First-principles data

Crystal; Space group; System; Theory; Remark; Result
Cd2MgS2Te; P3m1; (0001)-plane biaxial strain: +4.5%; LDA; -; "energy relative to the unstrained cell 28.68 meV/atom; mean in-plane stress, positive in tension 3.900 GPa"
MoV; Pm-3m; -; HSE06; doubtful: it includes the strain energy of another functional's geometry; formation energy -0.15 eV per atom
half-Heusler TiPtGe; F-43m; +1.5% uniaxial strain along [110]; GGA-PBEsol; -; static dielectric constant 24.2
Ru2Ge3; P-4c2; -; GGA-PBEsol; without LO-TO splitting; highest zone-center phonon frequency 331 cm⁻¹
Nb4C2SeSTe2; Cm; -; LDA; -; density of states within about 0.2 eV of the Fermi level 0.174 states/eV per atom
GaMg3La4; R-3m; under 1 GPa; r²SCAN; -; change in volume -2.522 %
KAuS3; C2/c; -; mBEEF; -; computed smallest direct gap 2.573 eV
AuMoV2; P4/mmm; -; GGA-PBEsol; -; elastic Debye temperature 345.6 K
TaCuGa2; P4/mmm; -; r²SCAN; -; bulk modulus 160 GPa
Zn3Pd2Ti; P4mm; -; PBEsol+DMFT; -; "largest lasting moment of a d shell in the paramagnet 0.504 μB; largest instantaneous moment of a d shell 1.764 μB; mass enhancement of the quasiparticles 1.401"
KGeO6I; P312; -1.2% uniaxial strain along [1-100]; OFR2; -; "energy relative to the unstrained cell 0.992 meV/atom; uniaxial stress, positive in tension -1.764 GPa"
ordered Mg0.4Cd0.4Hg0.2S; Imm2; -; GGA-PBEsol; without LO-TO splitting; highest zone-center phonon frequency 353 cm⁻¹
MoZr5; C2/m; (001)-plane biaxial strain: +1.2%; PET-OMat-S (machine-learned potential); -; volume 22.1 Å³ per atom
InAu5P; P4/mmm; -; HSE12+SOC; -; density of states within about 0.2 eV of the Fermi level 0.238 states/eV per atom
TiAl3-type Pd3V; -; (001)-plane biaxial strain: -2%; optB88-vdW; -; computed band gap 0.00 eV
Ta3In; Pm-3n; -; r²SCAN; -; formation energy 0.08 eV per atom